First-principles data

| compound | system | theory | remark | undoped-host energy of the Γ–Z conduction valley 0.33 of the way from Γ toward Z, measured from the CBM [eV] | doping-induced change in the energy of the electron valley at 0.33 along the Γ→Z line above the conduction band edge [eV] |
|---|---|---|---|---|---|
| P-4m2 Si3Ge doped with 1.5×10²¹ cm⁻³ Tl (12.5% of the Ge sites) | ordered alloy phase, periodic dopants in the neutral charge state, undoped r2SCAN lattice vectors, spin-orbit effects omitted | TASK on r²SCAN geometries | not checked against measurements | 0.254 | 0.051 |